DFT results

* As DB (neighbors: 2 Ga, 1 Al) near the Al2O3/GaAs(001) interface (As-terminated GaAs), 1.0 Å deep in GaAs, measured from interface 2, its As-terminated (001) bottom face adjoining Al2O3: HISS (remark: one site in one model; the same calculation in HSE06 failed its lab check on Si and SiC) ε(+1/-1) − E_VBM, GaAs 1.26 eV